DFT results

Crystal & Space group & System & Method & Remark & Result \\
\hline
otherwise clean InN(10-10) & - & reaction In(CH3)2* + H* → InCH3* + CH4(g) (elimination from an adsorbed fragment; the group's CH3 leaves with the other site's H) at two bonded surface atoms (In-H and N-In(CH3)2), 1.61 nm² cell & transition-state theory on RPBE//r²SCAN+rVV10 & not checked against measurements; a lower path may exist; the surface rearranged as it relaxed & log₁₀ of the first-order rate constant for crossing the barrier from the start of the path, in s⁻¹, at 400 °C 3.8; log₁₀ of the first-order rate constant for crossing the barrier from the start of the path, in s⁻¹, at 550 °C 5.6; log₁₀ of the first-order rate constant for crossing the barrier from the start of the path, in s⁻¹, at 700 °C 6.8 \\
fully H-passivated, Si-terminated 4H-SiC(0001), one H per top Si & - & recoil ejection of SiH from the surface, 13.21 eV center-of-mass recoil of SiH along the outward normal, with its Si atom 1.49 Å below the highest atom and 3 Si-C bonds to the substrate, cell area 0.98 nm², T = 0 K, one trajectory & r²SCAN molecular dynamics & - & perpendicular kinetic energy E_⊥ of SiH at 5.9 fs 11.16 eV; perpendicular kinetic energy E_⊥ of SiH at 12.59 fs 7.05 eV; perpendicular kinetic energy E_⊥ of SiH at 21.03 fs 3.20 eV; perpendicular kinetic energy E_⊥ of SiH at 34.53 fs 1.21 eV; perpendicular kinetic energy E_⊥ of SiH at 54.03 fs 0.84 eV; perpendicular kinetic energy E_⊥ of SiH at 76.53 fs 0.70 eV \\
orthorhombic Si2N2O & Cmc21, orthorhombic & N_O center, net magnetization 1 μB (q = 0), 0 μB (q = -1) & HISS & such barriers missed their lab check, and real ones can be far lower & E_b (Marcus), hole capture, q = -1 0.49 eV \\
α-cristobalite SiO2(101) with 4.9 single silanols per nm² & - & gain peak (mostly the O-H stretch of weakly hydrogen-bonded OH bonded to Si; the higher in wavenumber of 2 such) in the infrared difference spectrum (after less before, reacting groups only, field normal to the surface, 20 cm-1 line width) of the step O-MoCl4* + BEt3 → O-MoEtCl3* + BEt2Cl (earlier: MoCl5 binds at O-H and loses Cl as HCl), 1.6 nm² cell & r²SCAN+rVV10 & not checked against measurements; the product may have lower forms & ΔI_IR gained per cell (equal-height single line) 130 km/mol \\
amorphous In-Ga-Zn-O (In:Ga:Zn = 2:1:3) & - & O atom (bonded to 1 In, 1 Ga and 2 Zn; 3.73 Å from the defect) at interstitial H (charge -1; as a hydroxyl; nearest metals In at 2.3 Å, In at 2.5 Å, Zn at 2.5 Å, Zn at 2.6 Å and Zn at 2.7 Å) & HSE06 on r²SCAN geometries & such values missed their lab check; a learned potential made the glass; metals trap two of the electrons, and in HSE06 such forms are almost never as stable as charge +1; the sign means little, as η is near 1 & electric quadrupole coupling constant C_Q of the O-17 nucleus -2.34 MHz \\
a Si dangling bond (backed by three Si) with added F near the interface of HfO2/SiO2 on Si(001) & - & 0.6 Å into the Si from interface 1, the upper (001) face of Si against SiO2 & HISS & one site in one model; the site was built around H, so may be tight; a lower structure may be missing; not checked against measurements & energy of passivation with F2 molecules as the source or sink of atoms (E_F midway between the Si VBM and CBM, negative if exothermic) -5.11 eV; ΔE_rxn for passivation (HF in, 1/2 H2 out, E_F at Si midgap, neg. = exothermic) -2.07 eV \\
hexagonal La2O3 & - & N_O–Al_La pair, charge 0, spin 1/2, on the O site with 6 La at a mean 2.73 Å, about Cs symmetry, nucleus: O with 4 La at 2.36 to 2.48 Å, 4.75 Å from the atom with the most spin & DD-PBE0 on HSE06 geometries & this charge is never the stable one & isotropic hyperfine parameter a for ¹⁷O -8.83 MHz; ¹⁷O anisotropic hfi parameter (A∥ − a)/2 -3.17 MHz; eQV_zz/h at the ¹⁷O nucleus -0.66 MHz; local spin population from Voronoi analysis 0.019 electrons \\
the reaction Si2H6* → SiH3SiH2* + H* on Si-terminated Mo3Si(110) precovered with 3.0 CO per nm² & - & 1.35 nm² cell & RPBE//rev-vdW-DF2 & the saddle has no imaginary mode on a rigid slab & E_TS − E(gas-phase reactant) -0.67 eV; difference in gas-referenced transition-state energy between the covered and clean surfaces (covered − clean) -0.06 eV \\
m-ZrO2 & - & C_O center, on O bonded to 3 Zr at 2.09 Å on average, magnetization 2 μB per cell at charge +2 and 1 μB per cell at charge +1, not the lowest-energy form at charge +1 & DD-r²SCAN + one-dimensional multiphonon theory with HSE06 coupling & one charge is never the lowest (negative U); the spin is unsure; from an extrapolated curve; other routes probably dominate; such values missed their lab check badly, and real capture can be far faster & σ_n(T = 300 K) for direct multiphonon capture of an electron at a defect of charge +2 1e-19 cm² \\
H interstitial in amorphous In-Ga-Sn-O (In:Ga:Sn = 4:1:1) & - & -1 charge state, Sn–OH–In hydroxyl, d(Sn–O) = 2.15 Å, d(In–O) = 2.21 Å, d(H···O) = 1.87 Å to the next O & r2SCAN & a learned potential made the glass; this method's wavenumbers just missed their lab check & harmonic wavenumber of the O–H stretching mode 3506 cm-1; interatomic distance of the O–H bond 0.976 angstrom; net charge on H by Bader partitioning 0.60 e \\
InGaZnO4 (amorphous, surface OH: 6.9 nm⁻²) & - & band of the O-H stretch of hydrogen-bonded OH bonded to Ga and In (one mode per cell) at the reacting site before the step O-SiH3* + H2O → O-SiH2(OH)* + H2 (earlier: SiH3(NiPr2) binds at O-H and loses NiPr2 as HNiPr2), 1.2 nm² supercell & PBEsol & not checked against measurements; one small patch, and a learned potential made the glass; rough, from few k-points & IR intensity per cell summed over both in-plane directions 2200 km/mol \\
wurtzite AlN & - & Co_Al center, charge +1, spin 5/2, about C3v symmetry, nucleus: Al with 4 N at 1.89 Å, 4.99 Å from the atom with the most spin & r²SCAN on HSE06 geometries & the isotropic part lacks core polarization & ²⁷Al isotropic hyperfine coupling constant 0.15 MHz; b(²⁷Al) = (A_∥ − A_iso)/2 0.16 MHz \\
hydroxylated α-Al2O3(0001) with a bridging OH density of 15.3 nm⁻² & - & band of the Mo-O stretch of O bonded to Al and Mo (one mode per cell) at the reacting site after the step O-MoF5* + H2O → O-MoF4(OH)* + HF (earlier: MoF6 binds at O-H and loses F as HF), 1.4 nm² supercell & rev-vdW-DF2 & not checked against measurements; the product may have lower forms & out-of-plane IR intensity per cell 130 km/mol \\
wurtzite GaN & P63mc, hexagonal & Sn_Ga–Li_Ga pair, lowest-energy configuration for each charge state & DD-r²SCAN & the spin is unsure; not checked against measurements & trace of the relaxation volume tensor for q = +1, E_F at the VBM 9.4 Å3; charge-state +1 relaxation volume, Fermi level pinned to the conduction band edge 15.4 Å3; dΔE_f/dε for (001) in-plane biaxial strain (positive in tension), q = +1, ε_F = 0 at the VBM -221 meV/%; strain sensitivity of the defect formation energy under [100] uniaxial tensile stress, signed minimum over orientations (q = +1, Fermi level at VBM) -78 meV/%; strain coefficient of the formation energy (tension positive) for uniaxial loading along [100] with free lateral relaxation, most positive over orientations, charge +1, Fermi level at E_V -67 meV/% \\
initially bare ZrN(100), after replacing 4.8 N per nm² by 2 O each & - & reaction N(surface) + 2 H2O(g) → 2 O(surface) + NH3(g) + 1/2 H2(g), 0.84 nm² cell & RPBE//r²SCAN+rVV10 & not checked against measurements; a rebuilt layer, which a real surface needn't reach & avg. reaction energy, zero to current coverage -1.99 eV; mean differential reaction energy over the coverage step from 2.4 per nm² to this coverage -2.39 eV \\
Co(CO)3(NO)* fragmentation step giving Co(CO)3* + NO* on a CoSi2(110) slab with an Co/Si mixed termination & - & - & optB88-vdW//rev-vdW-DF2 & this method puts whole depositions too far uphill; a bond is so stretched that an adsorbate may be little more than its pieces; a ligand is bound by another atom than usual & reaction energy E_rxn, non-interacting separate adsorbates -0.39 eV \\